Calculated properties

Q: What does r²SCAN+SOC give for the zirconium niobium molybdenum nitride Zr₃Nb₂MoN₆ (P6̄m2)?
A: The mean density of states in a window of roughly ±0.4 eV centred on EF is 0.433 states/eV per atom.

Task: estimate the N12 result for a neutral Al vacancy in MnCoPtAl (F-43m) (32-atom cell).
Answer: mean density of states in a window of roughly ±0.4 eV centred on EF 0.378 states/eV per atom, spin polarisation of the electronic states near the Fermi level 50.24 %, total magnetization of the cell 37.04 Bohr magnetons and maximum site-projected spin moment 3.275 Bohr magnetons

Task: estimate the DFT (PBEsol) result for Y at the Ba position in barium magnesium silicide BaMg₂Si₂ (I4/mmm) (1 in 5).
Answer: mean density of states in a window of roughly ±0.4 eV centred on EF 0.398 states/eV per atom

Task: estimate the DFT (PBEsol) result for the barium platinum arsenide BaPt₃As (C2/c).
Answer: mean density of states in a window of roughly ±0.4 eV centred on EF 0.452 states/eV per atom

Q: What does hybrid DFT (HSE06) give for AuCu6Sn5 (Pm)?
A: The mean density of states in a window of roughly ±0.4 eV centred on EF is 0.303 states/eV per atom.

Task: estimate the DFT (PBEsol) result for Cd at the Sn position in ZrIrSn intermetallic (P6̄2c) (1 in 12).
Answer: mean density of states in a window of roughly ±0.4 eV centred on EF 0.414 states/eV per atom

Q: What does DFT-LDA give for a neutral La monovacancy in Ca₃La₂ intermetallic (R3̄m) (35-atom cell)?
A: The mean density of states in a window of roughly ±0.4 eV centred on EF is 1.376 states/eV per atom.

Task: estimate the DFT-LDA result for MnFe₆Ga intermetallic (P6̄m2) (remark: doubtful).
Answer: mean density of states in a window of roughly ±0.4 eV centred on EF 1.089 states/eV per atom, spin polarisation of the electronic states near the Fermi level -0.62 % and maximum site-projected spin moment 2.279 Bohr magnetons

Q: What does DFT (r2SCAN) give for Ta2VRu5 (Pbam)?
A: The mean density of states in a window of roughly ±0.4 eV centred on EF is 0.497 states/eV per atom.

Task: estimate the hybrid DFT (HSE06) result for neutral B in an interstitial position in Ti₃Rh₂In₃ intermetallic (P6̄2m) (24-atom cell).
Answer: mean density of states in a window of roughly ±0.4 eV centred on EF 0.453 states/eV per atom

Task: estimate the r²SCAN+SOC result for a neutral Ti monovacancy in Zr₂TiIn intermetallic (P4/mmm) (32-atom cell).
Answer: mean density of states in a window of roughly ±0.4 eV centred on EF 1.072 states/eV per atom

Task: estimate the DFT (r2SCAN) result for the ruthenium boride Ru₇B₃ (P6₃mc).
Answer: mean density of states in a window of roughly ±0.4 eV centred on EF 0.818 states/eV per atom

Q: What does vdW-DF2 give for Pt substituting for Ru in CaRuO3 (Cmcm) (1 in 6)?
A: The mean density of states in a window of roughly ±0.4 eV centred on EF is 0.724 states/eV per atom.

Q: What does TASK give for ordered MoAs₁.₅P₀.₅ (P1)?
A: The mean density of states in a window of roughly ±0.4 eV centred on EF is 0.187 states/eV per atom.

Q: What does DFT (r2SCAN) give for the barium strontium iron oxide BaSr₂Fe₃O₉ (P3̄m1)?
A: The mean density of states in a window of roughly ±0.4 eV centred on EF is 0.160 states/eV per atom, the spin polarisation of the electronic states near the Fermi level is 22.21 %, the maximum site-projected spin moment is 3.357 Bohr magnetons and the enthalpy of mixing ΔH_mix from the Pm3̄m end members BaFeO₃ and SrFeO₃ is 6.602 meV atom⁻¹.

Task: estimate the hybrid DFT (HSE06) result for W at the Ti position in Al₂Cu₂NiPtTi₂ (P4̄m2) (1 in 8).
Answer: mean density of states in a window of roughly ±0.4 eV centred on EF 0.208 states/eV per atom

Q: What does hybrid DFT (HSE06) give for VW₃Rh₈ intermetallic (C2/m)?
A: The mean density of states in a window of roughly ±0.4 eV centred on EF is 0.577 states/eV per atom.

Q: What does DFT (PBEsol) give for Sn at the Ti position (next to 3 C) in Al₂Ti₅C₂N (R3̄m) (1 in 20)?
A: The mean density of states in a window of roughly ±0.4 eV centred on EF is 0.405 states/eV per atom.

Q: What does EV93 give for ordered Ni₂Ge₀.₅Si₀.₅ (Pmn2₁)?
A: The mean density of states in a window of roughly ±0.4 eV centred on EF is 0.439 states/eV per atom.

Q: What does vdW-DF-cx give for La₂Sr₂Zn intermetallic (Fmmm)?
A: The mean density of states in a window of roughly ±0.4 eV centred on EF is 1.281 states/eV per atom.

Task: estimate the DFT (PBEsol) result for a neutral Zn-on-Ga antisite (10-fold site) in Zn7Ga3 (P-1) (30-atom cell).
Answer: mean density of states in a window of roughly ±0.4 eV centred on EF 0.269 states/eV per atom

Task: estimate the vdW-DF3-opt1 result for Ir₄La₂AsP₃ (P4̄m2).
Answer: mean density of states in a window of roughly ±0.4 eV centred on EF 0.488 states/eV per atom

Q: What does DFT (PBEsol) give for a neutral Cu monovacancy (6-fold site) in magnesium copper oxide MgCu₂O₄ (Imma) (28-atom cell)?
A: The mean density of states in a window of roughly ±0.4 eV centred on EF is 0.695 states/eV per atom, the spin polarisation of the electronic states near the Fermi level is -28.24 %, the total magnetization of the cell is 6.129 Bohr magnetons and the maximum site-projected spin moment is 0.626 Bohr magnetons.

Q: What does r²SCAN+rVV10 give for W at the Ca position in CaTi₃Bi₄ intermetallic (Fmmm) (1 in 4)?
A: The mean density of states in a window of roughly ±0.4 eV centred on EF is 0.498 states/eV per atom.